Computed values

SiC in P3m1, +2% uniaxial strain along [1-100] by HSE06 → onset of the high-absorption region (α ≥ 10/μm) 5.698 eV, reflectivity R(λ = 589 nm) 18.52 %, index of refraction n for 589 nm light 2.511, absorption index k at 589 nm 0.000, index of refraction n for 193 nm light 3.659, absorption index k at 193 nm 0.548; vs expt.: unstrained SiC (4H, P63mc): refractive index 2.7 (298 K)
Na$_{2}$SnCl$_{4}$I$_{2}$ in I4/mmm, tetragonal by GW (G₀W₀@r2SCAN) → onset of the high-absorption region (α ≥ 10/μm) 5.106 eV, reflectivity R(λ = 589 nm) 7.934 %, index of refraction n for 589 nm light 1.784, absorption index k at 589 nm 0.000, index of refraction n for 193 nm light 2.038, absorption index k at 193 nm 0.038